NbAl3 in I4/mmm, V migration by the vacancy mechanism, on Al's site, paired with a vacancy of Al | optB86b-vdW on r2SCAN geometries (remark: not checked against measurements) | binding energy of the solute–vacancy pair (positive values mean binding) 0.36 eV